First-principles data

C16H13NO5S2Se [P2_1] / r2SCAN+rVV10 / electron effective mass m* 8.80 m_e
ordered K1.5Na0.5BeH4 [P-3m1] / DFT-r2SCAN / electron effective mass m* 0.59 m_e
lutetium ruthenium oxide (Lu3RuO7) [Amm2] / DFT-r2SCAN / electron effective mass m* 4.20 m_e
actinium nickel cobalt oxide (Ac2NiCoO6) [R-3] / r2SCAN+U / electron effective mass m* 0.59 m_e
Li2GeBr4 [Fdd2] / r2SCAN+rVV10 / electron effective mass m* 0.63 m_e
C10H10N6O [C2/c] / r2SCAN+rVV10 / electron effective mass m* 4.90 m_e
lithium bismuth manganese chloride (LiBiMnCl6) [P-31c] / r2SCAN+U+rVV10 / electron effective mass m* 1.40 m_e
C3HAg2N3O3 [C2/c] / r2SCAN+rVV10 / electron effective mass m* 2.10 m_e